Simulation summary

Q: What does DFT-HSE06 give for N on B's site in BN [F-43m] (charge -1, spin 1/2, about Cs symmetry)?
A: The spin population summed over all B atoms is 0.03 electrons and the spin population summed over all N atoms is 0.97 electrons.

Q: What does DD-PBE0 on HSE06 geometries give for B on Si's site next to a vacancy of Si in 3C-SiC [F-43m] (3C polytype, charge -1, spin 1, about Cs symmetry) (remark: the ground state is unsure; may be spin-contaminated)?
A: The spin population summed over all B atoms is 0.01 electrons, the spin population summed over all C atoms is 1.90 electrons and the spin population summed over all Si atoms is 0.10 electrons.

Q: What does DD-PBE0 on HSE06 geometries give for a B-for-Si substitution paired with antisite N on the O sublattice in sinoite (disilicon dinitride oxide) (q = +1, S = 1/2, approximately C1 symmetry)?
A: The spin population summed over all B atoms is 0.00 electrons, the spin population summed over all N atoms is 0.95 electrons, the spin population summed over all O atoms is 0.01 electrons and the spin population summed over all Si atoms is 0.04 electrons.

Task: estimate the r2SCAN on HSE06 geometries result for B on Mg's site next to Sc on Mg's site in MgO [Fm-3m] (charge -1, spin 1/2, about Cs symmetry).
Answer: spin population summed over all B atoms 0.58 electrons, spin population summed over all Mg atoms 0.06 electrons, spin population summed over all O atoms 0.23 electrons and spin population summed over all Sc atoms 0.14 electrons